Calculated properties

DFT (r2SCAN) gives AgSnSb2 (space group Cmmm) a lowest optical phonon at the zone centre (negative if imaginary) of -43.45 cm⁻¹.
DFT (r2SCAN) predicts that hexagonal Y₃NiGa₃Si₂ (space group #189) has a density of states within about 0.2 eV of the Fermi level of 0.443 states/eV per atom.
DFT-PBEsol gives tetragonal CaLaYAg (space group #99) a lattice constant a of 3.616 Å, a lattice constant c of 8.984 Å, a density of 5.311 g/cm³ and a mean distance to the nearest neighbour of 3.214 Å.
DFT-PBEsol predicts that orthorhombic Pb₅Hg₂S₆Se (space group #44) (in the unit cell of Cd₅Hg₂S₆Se) has a density of states within about 0.4 eV of the Fermi level of 0.186 states/eV per atom.
DFT (LDA) gives triclinic ZnHgSn₂P₃Sb (space group #1) (remark: doubtful: the gap is so narrow that the bands may be crossed or inverted) a calculated band gap of 0.09 eV.
PBE0 gives Rb4Se3S (space group P3m1) a bulk modulus of 13 GPa.
sX-LDA predicts that rhombohedral InAl₂BP₄ (space group #160) has a calculated band gap of 0.38 eV.
DFT (r2SCAN) predicts that rhombohedral BaRh₂Sn (space group #166) ([0001] axis strained uniaxially by +1.5%) has a density of states within about 0.2 eV of the Fermi level of 0.681 states/eV per atom, a mean Fermi velocity of 4.416 10⁵ m/s, an energy relative to the unstrained cell of 1.396 meV/atom and a uniaxial stress, positive in tension of 1.226 GPa.